First-principles data

| Crystal | Symmetry | System | Method | Remark | Result |
|---|---|---|---|---|---|
| cesium rubidium neptunium oxide Cs2RbNp2O7 | P21, #4 | - | DFT-r2SCAN | - | theoretical lowest direct bandgap 1.21 eV |
| cobalt rhodium fluoride CoRhF6 | C2, #5 | - | r²SCAN+U shifted to the HSE06 gap | - | coefficient of direct absorption for 589 nm light 20 per μm |
| Sr2Cu2CoO2Se2 | I4/mmm, #139 | - | DFT-r2SCAN | - | theoretical lowest direct bandgap 1.33 eV |
| glassy La40O60 | - | Ag atom occupying a La site, mean over sites | DFT-HSE06 | this method missed its lab check; a learned potential made the glass | unrelaxed charge transition level from E_VBM, -1 → -2 in the -1 geometry 2.88 eV; E_CBM − ε_vert(-1→-2) 1.90 eV; unrelaxed charge transition level from E_VBM, -2 → -1 in the -2 geometry 0.34 eV; E_CBM − ε_vert(-2→-1) 4.43 eV |